Computed values

Task: estimate the GGA-PBEsol result for In$_{2}$AlBAs$_{4}$ (space group Amm2) (at 2 GPa).
Answer: V/N 22.1 Å^3/atom

Task: estimate the r2SCAN meta-GGA result for CuHg2GaTe3S (space group Cm) (+1.2% biaxial strain in the (001) plane).
Answer: V/N 29.0 Å^3/atom

Task: estimate the HISS result for Ti$_{3}$NiRh$_{2}$ (space group P4/mmm).
Answer: V/N 14.1 Å^3/atom

Q: What does HSE06 hybrid DFT give for LaTi2Al4 (space group I4/mmm)?
A: The V/N is 19.3 Å^3/atom.

Q: What does MACE-MPA-0 (machine-learned potential) give for Sn$_{2}$SiC (space group Cm)?
A: The V/N is 21.5 Å^3/atom.

Task: estimate the GGA-PBEsol result for ordered Mg$_{0.4}$Zn$_{0.6}$Te (space group R3m).
Answer: V/N 30.0 Å^3/atom

Q: What does r2SCAN+SOC give for BaLaCu$_{2}$Zn$_{2}$ (space group P$\bar{3}$m1)?
A: The V/N is 23.9 Å^3/atom.

Task: estimate the HSE06+D3(BJ) result for Hf$_{2}$PtSe$_{6}$ (space group P$\bar{3}$m1).
Answer: V/N 22.4 Å^3/atom